At the r²SCAN level, ZrNb2C2 [Immm, No. 71] shows a mass per unit volume of 7.06 g/cm³, a decomposition energy ΔEd (compound minus competing phases) of 14 meV/atom, a cohesive energy of the solid of 7.50 eV atom⁻¹ and a N(EF) of 0.29 per eV per atom.

According to vdW-DF-cx, Bi2GeSe4 [R3m, No. 160] has an E_form of -0.32 eV atom⁻¹.

According to r²SCAN, the (100) CaIn2O4 surface [Fd-3m, No. 227] has a γ_surf of 1.06 J/m2.

According to r²SCAN, Ge32AsSe31 [Pm-3m, No. 221] has a mass per unit volume of 5.71 g/cm³, a decomposition energy ΔEd (compound minus competing phases) of 106 meV/atom, a cohesive energy of the solid of 3.33 eV atom⁻¹ and a N(EF) of 0.12 per eV per atom.

At the r²SCAN level, the (301) Y2MgGe2 surface [P4/mbm, No. 127] shows a workfunction of 3.59 eV.

At the r²SCAN level, Ca7CoPt24O48 [Cmmm, No. 65] (remark: the magnetic order is undecided) shows a magnetization M of 0.04 μ_B/atom.

According to r²SCAN, the (0001) Ni3Ir2 surface [R-3m, No. 166] has a γ_surf of 2.10 J/m2.

At the HSE level, GdHBrF [R-3m, No. 166] shows a calculated minimum direct energy gap of 5.43 eV.

According to r²SCAN, Ti2Ge [Pnma] (remark: the magnetic order is undecided) has a largest local moment of 0.67 Bohr magnetons, a saturation magnetic polarisation Js of 0.00 T, a magnitude of the spin polarization at the Fermi level of 0.00 % and an energy of the lowest non-ferromagnetic order relative to the ferromagnetic state of -3 meV per magnetic atom.

At the r²SCAN level, Ag16Mg7InO32 [I-4, No. 82] shows a mass per unit volume of 6.50 g/cm³, a decomposition energy ΔEd (compound minus competing phases) of 86 meV/atom, a cohesive energy of the solid of 3.52 eV atom⁻¹ and a N(EF) of 0.16 per eV per atom.

At the GGA-PBEsol level, Ta3Ge2 [P4/mbm, No. 127] shows a shear modulus of 96 GPa and an E of 248 GPa.

At the r2SCAN+D4 level, Bi4As2Se3 [P-3m1, No. 164] shows a volume of 28.2 Å³ per atom.